DFT results

Within DFT-r2SCAN, a neutral C interstitial (Cᵢ) in trigonal Hf₃PtCu₂Zn₃ in No. 157 (27-atom cell, chemical potentials of the pure elements) is found to have an E_form of 0.04 eV.
Within DFT-PBEsol, a (101) slab of La₂PdGa₁₀ (about 13 Å thick, orientation given in the ordered crystal's axes, with germanium in place of the outermost gallium) is found to have a workfunction of 4.15 eV.
Within evGW@r2SCAN, hexagonal Cs₆AgAuO₂ in No. 187 is found to have a theoretical VBM–CBM gap of 2.55 eV.
A substitutional Bi impurity at the In site (Bi_In) in indium(III) nitride (substituted fraction x = 1/18) was studied in DFT-r2SCAN, where its lattice constant a equals 3.566 Å, its lattice parameter c equals 5.773 Å, its average distance from the dopant site to its 4 nearest neighbors equals 2.315 Å and its relative change in mean atomic volume equals 1.616 %.